Computed values

With r2SCAN+rVV10, we obtain for vacancy-ordered double perovskite Rb$_2$PdCl$_6$ a total magnetic moment per atom of 0.0 μB per atom.
With r2SCAN+rVV10, we obtain for intermetallic Rb$_2$PtZn (P$\bar{3}$m1, no. 164) a total magnetic moment per atom of 0.0 μB per atom.
With r2SCAN, harmonic, we obtain for cerium bismuth nitride (Ce$_2$BiN$_2$) (I4/mmm, no. 139) (element: Bi) a lowest zone-center optical phonon frequency from r2SCAN (imaginary modes shown as negative) of 54 cm⁻¹, a r2SCAN frequency of the highest-lying Γ phonon before the LO-TO correction of 503 cm⁻¹, a lowest cell-doubling phonon frequency (r2SCAN, negative if imaginary) of 31 cm⁻¹, a largest-magnitude imaginary frequency in the r2SCAN phonon spectrum (shown as negative, 0 if none) of -26 cm⁻¹ and a highest r2SCAN phonon frequency of 625 cm⁻¹.
Calculations on strontium beryllium gallium silicide (Sr$_2$BeGa$_2$Si) (P$\bar{6}$m2, no. 187) (pair: Ga Si) with a learned potential yield a lowest two-atom swap energy from a machine-learned potential (MLIP-relaxed cells, no DFT relaxation) of 0.45 eV and a MLIP energy of the most stable alternative ordering relative to the crystal (smallest cells, or any cell if clearly below the crystal, relaxed with the MLIP but not DFT) of 91 meV atom⁻¹.